DFT results

* CaZnPb (space group P3m1, #156): DFT (r2SCAN) volume 26 Å³ per atom
* Ra2Cu3O4Br2 (space group I4/mmm, #139): rev-vdW-DF2 volume 22 Å³ per atom